Computed values

Ru₂PdNi₂Si₁₀ [R3m, no. 160]; r2SCAN; DOS near E_F (about ±0.4 eV) 0.288 states/eV per atom
CdCoO₂ [P4̄m2, no. 115], ε_[110] = -0.5%, uniaxial; PBE (remark: doubtful); DOS near E_F (about ±0.4 eV) 0.340 states/eV per atom